{"compound": "CoH(PF3) adsorbed on Co/Si-terminated CoSi2(110)", "method": "rev-vdW-DF2", "nearest-neighbour Co_ads–Si_surf distance [Å]": 2.39, "shortest adsorbate-surface Co-Co bond length [Å]": 2.64, "nearest-neighbour H_ads–Co_surf distance [Å]": 1.67, "nearest-neighbour H_ads–Si_surf distance [Å]": 1.83, "length of the Co–P bond in the adsorbed state [Å]": 2.06, "length of the F–P bond in the adsorbed state [Å]": 1.58}